Compound, Space group, Method, D(E) averaged from about 0.2 eV below to about 0.2 eV above EF [states/eV per atom]
monoclinic RhRu5, C2/m, r2SCAN+rVV10, 1.020
Ag2Cl3, R-3c, DFT-PBEsol, 1.027